Simulation summary

Rh$_{2}$VGe [Pmmn] by r2SCAN -> largest spin moment within a sphere 1.23 μB
LaMgRh2Si2 [P-3m1] by r2SCAN -> mean Bader basin volume (La) 22.9 Å³, mean Bader basin volume (Mg) 5.0 Å³, mean Bader basin volume (Rh) 22.1 Å³, mean Bader basin volume (Si) 18.4 Å³